Simulation summary

Crystal  Symmetry  Theory  Remark  ΔH$_{f}$ [eV/atom]
ZrPt$_{2}$Se$_{5}$Te  Cm  rev-vdW-DF2  -  -0.60
YTiTa2O8  P2  r²SCAN+rVV10  doubtful: it includes the strain energy of another functional's geometry  -3.40